DFT results

| Crystal | Case | Theory | Remark | ¹⁷O quadrupole coupling constant (C_Q) [MHz] |
|---|---|---|---|---|
| non-crystalline InGaZnO4 formed by cooling at 270 kelvin per picosecond | O atom (bonded to 2 In and 2 Zn; to 2 In and 1 Zn without the defect; 2.42 Å from the defect) at interstitial H (charge -1; as a hydroxyl; nearest metals Zn at 2.4 Å, Zn at 2.4 Å, In at 2.5 Å, Ga at 2.6 Å and In at 2.6 Å) | HSE06 on r²SCAN geometries | such values missed their lab check; a learned potential made the glass; metals trap two of the electrons, and in HSE06 such forms are almost never as stable as charge +1 | 2.60 |